Q: What does PET-OMat-S (machine-learned potential) give for ordered Ge$_{0.75}$Si$_{0.25}$ (Cm)?
A: The elastic Debye temperature θ$_{D}$ is 378.1 K.

Task: estimate the PET-OMat-S (machine-learned potential) result for InGa$_{2}$N$_{3}$ (indium gallium nitride) (Imm2).
Answer: elastic Debye temperature θ$_{D}$ 516.7 K